Computed values

r2SCAN+rVV10 predicts that orthorhombic K₂AuBi (space group Cmcm, #63) has a crystal density of 5.87 g/cm3, an E_compound − E_competing phases of -23 meV/atom and a cohesive energy E_c of 2.54 eV per atom. r2SCAN predicts that hexagonal ordered In₀.₂₅Ga₀.₇₅Se (space group P6₃mc, #186) has a crystal density of 4.94 g/cm3, an E_compound − E_competing phases of 20 meV/atom and a cohesive energy E_c of 3.30 eV per atom. r2SCAN+rVV10 gives hexagonal K₃Ta₇O₁₉ (space group P6₃/m, #176) a crystal density of 7.86 g/cm3 and a cohesive energy E_c of 6.79 eV per atom. r2SCAN predicts that rhombohedral CaCu₆Ge₂ (space group R3̄m, #166) has a crystal density of 6.71 g/cm3, an E_compound − E_competing phases of 128 meV/atom, a cohesive energy E_c of 3.79 eV per atom and an electronic DOS g(E_F) of 0.40 per eV per atom. r2SCAN predicts that rhombohedral Sc₄Zn₃In (space group R3̄m, #166) has a crystal density of 5.24 g/cm3, an E_compound − E_competing phases of 11 meV/atom, a cohesive energy E_c of 3.29 eV per atom and an electronic DOS g(E_F) of 0.80 per eV per atom. r2SCAN gives rhombohedral Rh₃Se₈ (space group R3̄, #148) a crystal density of 7.16 g/cm3, an E_compound − E_competing phases of -34 meV/atom, a cohesive energy E_c of 3.78 eV per atom and an electronic DOS g(E_F) of 0.27 per eV per atom. r2SCAN predicts that HfNb2C3 (space group I4/mmm) has a crystal density of 9.53 g/cm3, an E_compound − E_competing phases of 20 meV/atom and an electronic DOS g(E_F) of 0.31 per eV per atom. r2SCAN gives Rb2PtO2 (space group Immm) a crystal density of 7.27 g/cm3, an E_compound − E_competing phases of 19 meV/atom and a cohesive energy E_c of 3.72 eV per atom. r2SCAN gives cubic Sc₄CoZn₃ (space group Im3̄m, #229) a crystal density of 5.05 g/cm3, an E_compound − E_competing phases of 28 meV/atom, a cohesive energy E_c of 3.52 eV per atom and an electronic DOS g(E_F) of 0.70 per eV per atom. rev-vdW-DF2 predicts that trigonal SnB₂O₃F₂ (space group P31m, #157) has a crystal density of 4.47 g/cm3 and an E_compound − E_competing phases of -22 meV/atom. r2SCAN+rVV10 predicts that AgCuSnTe3 (space group P21/m) has a crystal density of 7.15 g/cm3, an E_compound − E_competing phases of 84 meV/atom, a cohesive energy E_c of 3.13 eV per atom and an electronic DOS g(E_F) of 0.46 per eV per atom. r2SCAN+rVV10 gives tetragonal ZnScGaO₄ (space group P4₃22, #95) a crystal density of 5.27 g/cm3, an E_compound − E_competing phases of 43 meV/atom and a cohesive energy E_c of 5.53 eV per atom. r2SCAN+U gives monoclinic NiMnP₂O₇ (space group C2, #5) a crystal density of 3.97 g/cm3 and an E_compound − E_competing phases of 0 meV/atom. Experimentally, Sn(SeO3)2 (P21/c) has a density of 4.68 g/cm³ (β, monoclinic, single crystal, calculated from X-ray cell). r2SCAN predicts that Sn(SeO3)2 (space group P21/c) has a crystal density of 4.11 g/cm3, an E_compound − E_competing phases of -48 meV/atom and a cohesive energy E_c of 3.96 eV per atom. r2SCAN gives orthorhombic CaCuIn₂ (space group Cmcm, #63) a crystal density of 6.26 g/cm3, an E_compound − E_competing phases of 39 meV/atom, a cohesive energy E_c of 3.10 eV per atom and an electronic DOS g(E_F) of 0.28 per eV per atom. r2SCAN predicts that orthorhombic LaGaOS₂ (space group Pbcm, #57) has a crystal density of 5.16 g/cm3, an E_compound − E_competing phases of 13 meV/atom and a cohesive energy E_c of 5.26 eV per atom.